First-principles data

Crystal  Case  Functional  Remark  Result
α-cristobalite SiO2(101) surface with 4.9 single silanols/nm²  etch step (*O)3SiF + HCOOH(g) → (*O)2SiF(OCHO) + *OH (HCOOH breaking the Si-O back bond), supercell cross-section 1.63 nm²  HSE06-D3(BJ)//r²SCAN+rVV10 with a CCSD(T) cluster correction  not checked against measurements  E_ads of the reactant (negative if bound) -0.68 eV; ΔE (separated reactants → product) 0.67 eV
Si(001)-(2×1):Cl at an in-plane strain of −1.5%  reaction H(g) + Cl* → HCl(g) (abstraction by a radical) at a surface Si atom, periodic surface cell, 2.29 nm²  RPBE//r²SCAN+rVV10  not checked against measurements  reactant adsorption energy (negative if bound) 0.04 eV; E_rxn (separated products vs. separated reactants) -0.74 eV; ΔE_rxn from the separated reactants to the adsorbed products, prior to desorption -0.70 eV; E_des (product) -0.04 eV
Si0.5Ge0.5(100), with OH on each dimer's Si and H on its Ge, on alternate sides of the row  etch step (*Ge)(*GeH)(*Si)Si(OH) + H2O(g) → (*Ge)(*Si)Si(OH)2 + *GeH2 (H2O breaking the Si-Ge dimer bond), at the Si that starts bonded to O at 1.66, Si at 2.36, Ge at 2.40 and Ge at 2.46 Å, whose 2.46 Å bond breaks, 1.22 nm² cell  RPBE//r²SCAN+rVV10  not checked against measurements; one random arrangement of the alloy  E_ads of the reactant (negative if bound) -0.25 eV; ΔE (separated reactants → product) -0.33 eV; reaction energy at the most favourable site found (product relative to separated reactants) -0.39 eV
β-Si3N4(0001) with 6.0 NH2 and 6.0 NH per nm²  etch step (*N)2(*NH)GeF + HCl(g) → (*N)2GeClF···*NH2 (HCl adding across the Ge-N back bond (to *NH); Ge in place of the reacting Si atom), 1.50 nm² cell  HSE06-D3(BJ)//r²SCAN+rVV10 with a ωB97M-V cluster correction  not checked against measurements; a proton is already shared or passed in the adsorbed state  E_ads of the reactant (negative if bound) -0.88 eV